[hybrid DFT (HSE06)] interstitial H2 molecule in InGaZnO4 (amorphous, 3 K/ps cooling), Fermi level at the conduction band minimum, against H2 gas (remark: a learned potential made the glass; not checked against measurements): site-to-site standard deviation of the formation energy E_f of undissociated H2 beside voids (charge 0) = 0.05 eV